{"compound": "an isolated pair of neutral C and Re atoms", "system": "lowest electronic state found, relative to the separate atoms", "method": "scalar-relativistic r2SCAN", "remark": "not checked against measurements; lacks spin-orbit coupling, which matters here", "potential energy of interaction with the atoms 0.8 Å apart [eV]": 123.8, "potential energy of interaction with the atoms 0.9 Å apart [eV]": 70.16, "potential energy of interaction with the atoms 1 Å apart [eV]": 38.49, "potential energy of interaction with the atoms 1.1 Å apart [eV]": 19.43, "potential energy of interaction with the atoms 1.2 Å apart [eV]": 7.998, "potential energy of interaction with the atoms 1.3 Å apart [eV]": 1.149}
{"compound": "Ge–O bond cleavage in Ge(OH)₃-OH by HF with H₃O⁺ in aqueous solution", "system": "3 further explicit waters, etchant at 1 mol/L, its parts already together, associative path", "method": "ωB97M-V/SMD//B3LYP-D4", "remark": "this method missed its lab check", "relative free energy of the product complex (PC) at 25 °C, with the sum of the isolated reactants set to zero [kJ mol⁻¹]": 10.0}
{"compound": "Hf(NH)Cl₃* → Hf(HCl)NCl₂* on Hf/N-terminated HfN(100)", "method": "RPBE//rev-vdW-DF2", "remark": "this method puts whole depositions too far uphill", "surface reaction energy ΔE, each adsorbate in its own cell [eV]": 3.08}
{"compound": "SiCl₃F surface species on tetragonal MoSi₂(110) with Mo and Si in the outermost layer", "method": "detailed balance with unit sticking on optB88-vdW//rev-vdW-DF2", "remark": "the same calculation in rev-vdW-DF2 missed its lab check on binding energies", "log10 of the rate constant for desorption in s⁻¹ at 200 °C": -2.2, "log10 of the rate constant for desorption in s⁻¹ at 300 °C": 1.0, "log10 of the rate constant for desorption in s⁻¹ at 400 °C": 3.2}
{"compound": "hydrogenated amorphous silicon, with 10% H (modelled as H12Si108)", "system": "reaction Si-H + H2O → Si-OH + H2 of one molecule with one Si-H bond, at one 1.5 Å bond picked for a low product, with the attacked Si bonded to 1 H and 3 Si, and the leaving H to 1 Si", "method": "r2SCAN+rVV10", "remark": "barely checked against measurements; a learned potential made the glass; probably about 0.2 eV too low, to judge by coupled cluster on molecules", "barrier height from the molecule's lowest-energy configuration adjacent to the bond [eV]": 1.40}
{"compound": "tetragonal (P42/nmc) HfO2 with Si on 6.25% of the cation sites", "system": "clamped to the polar phase's (111) plane at 0% biaxial strain, in its own lowest orientation, one quasi-random Hf30Si2O64 cell", "method": "GGA-PBEsol", "remark": "the same calculation in r2SCAN+rVV10 missed its lab check; the tetragonal cell is distorted, and is tetragonal only on average; linear only in small fields; functionals disagree widely", "mean strain-clamped static permittivity, electronic plus ionic": 56.2, "zero-frequency out-of-plane permittivity, strain-clamped, with the fourfold axis roughly 55° from the film normal": 56.4, "smallest principal component of the clamped static dielectric tensor": 20.4, "intermediate principal static dielectric constant (strain-clamped)": 42.0, "largest principal low-frequency dielectric constant, clamped (fixed strain)": 106.2}
{"compound": "N on O's site in a stack of amorphous Al2O3 between TaN(001) electrodes", "system": "2.1 Å from the electrode's outer plane at interface 1, at a site bonded to 2 Al + 1 Ta, 8.0×10¹³ per cm²", "method": "HSE06 hybrid DFT", "remark": "one site in one model; not checked against measurements", "E_f at the electrode's E_F (N₂ and O₂ molecule references) [eV]": 2.64}
{"compound": "gaseous Mg(OH)(OiPr)⁺", "system": "doublet, cation of: hydroxo(isopropoxo)magnesium", "method": "ωB97X-D3(BJ)", "ZPVE [eV]": 2.942}
{"compound": "aqueous-phase deprotonation step [Co(C₃H₂O₄)(H₂O)₄] → [Co(C₃H₂O₄)(OH)(H₂O)₃]⁻ + H⁺", "system": "ligand, in any protonation state: malonate", "method": "PBE0-D3(BJ)/SMD//B3LYP-D4 with 12 explicit outer waters", "remark": "the same calculation in ωB97M-V/SMD missed its lab check; the method's mean absolute error on like measurements is 2.2 log units", "pK_a at 25 °C": 8.2}
{"compound": "Ru in bcc Mo (at the Σ13 (510)[001] STGB)", "system": "substituting for Mo, 1.32 solute atoms per nm²", "method": "r2SCAN meta-GGA", "minimum Ru–Mo separation [Å]": 2.52, "net Bader charge of the Ru solute atom [e]": -0.89, "solute-induced expansion normal to the boundary (relative to the clean boundary) [Å]": -0.02}
{"compound": "dipalladium silicide", "space_group": "#189", "system": "0.2 at.% excess Pd", "method": "PBEsol + transition-state theory with r2SCAN vibrations", "remark": "the same calculation in r2SCAN missed its lab check on diffusion in compounds; the crystal distorts easily, so it may depend on the cell; a lower path may exist", "activation energy for net-transport (non-tracer) diffusion of Si along the c axis at 300 °C [eV]": 0.69}
{"compound": "isolated neutral Rb–Hf diatomic system", "system": "lowest electronic state found, spin-unrestricted", "method": "scalar-relativistic CCSD(T)", "remark": "unlike r2SCAN's", "twice the total spin projection (2S_z) at 0.5 Å": 1}
{"compound": "Ti(NH₃)Cl₄(ads) → Ti(NH₃)Cl₃(ads) + Cl(ads) on TiN(100) with mixed N/Ti termination", "method": "harmonic transition-state theory on RPBE//rev-vdW-DF2", "remark": "a lower minimum than the products' lies just after the saddle", "log10 of the reverse rate constant in s⁻¹ at 300 °C, per site at unit coverages": 10.3}
{"compound": "elementary step HCOOH* → CHOH* + O* on CO-covered Rh(111) with 9.9 preadsorbed CO per nm²", "system": "1.01 nm² cell", "method": "RPBE//rev-vdW-DF2", "remark": "not checked against measurements", "surface reaction energy ΔE, each adsorbate in its own cell [eV]": 1.51}
{"compound": "clean (0001) surface of cobalt", "system": "reaction C2H3O2* → CH3* + CO2 at a full inhibitor layer of acetic acid (bound by AcOH → C2H3O2* + ½ H2; 6.8 per nm²), 1.47 nm² cell", "method": "r2SCAN+rVV10", "remark": "this method missed its lab check on layers' densities and losses; other bonds change too", "ΔE‡ [eV]": 2.37, "reaction energy excluding product desorption [eV]": 1.44, "energy of reaction to the separated products [eV]": 1.48, "desorption energy of the gaseous by-product [eV]": 0.04}
{"compound": "α-cristobalite SiO2(101) with 4.9 single silanols per nm²", "system": "etch step (*O)3SiH + HF(g) + H2O(g) → (*O)2SiHF + *OH + H2O(g) (HF breaking the Si-O back bond, with H2O as the proton's relay), 1.63 nm² cell", "method": "transition-state theory on HSE06-D3(BJ)//r2SCAN+rVV10", "remark": "r2SCAN+rVV10 missed its lab check on barriers; the products lie above the transition state", "log₁₀[k(25 °C)/s⁻¹] for reaction from the adsorbed complex": -8.6, "log₁₀[k(250 °C)/s⁻¹] for reaction from the adsorbed complex": 0.0, "log₁₀[k(600 °C)/s⁻¹] for reaction from the adsorbed complex": 4.5}